Calculated properties

| Compound | Space group | System | Method | Remark | Result |
|---|---|---|---|---|---|
| amorphous InGaZnO$_{4}$ with a low mass density of 4.75 g cm⁻³ | - | O atom (neighbours Ga at 1.82 Å (which has 4 O), Zn at 1.92 Å (4 O), In at 2.14 Å (6 O); 3.97 Å from the defect) at interstitial H (charge -1; as H on metal; nearest metals Zn at 1.7 Å, In at 1.8 Å, Zn at 2.9 Å, In at 3.2 Å and Ga at 3.3 Å) | LAK ΔSCF on r2SCAN geometries | not checked against measurements; a learned potential made the glass; usually not the lowest form at this charge; without the cell's charged background, about 0.2 eV higher per unit of positive charge | O 1s XPS binding energy shift vs. the mean over O atoms in the defect-free film -0.61 eV |
| alpha-quartz silica | P3$_{2}$21 | interstitial H atom neighboring Ge on the Si site (H$_{\mathrm{i}}$–Ge$_{\mathrm{Si}}$), charge -1, atom: O with 1 Si at 1.59 Å and 1 Ge at 1.89 Å, 1.7 Å from the defect | r2SCAN ΔSCF | such values missed their lab check | ΔE$_{B}$(O 1s) relative to the perfect crystal -2.93 eV; initial-state O 1s binding-energy shift with respect to the pristine crystal -2.23 eV; final-state term of the O 1s CLS (referenced to the defect-free bulk) -0.70 eV |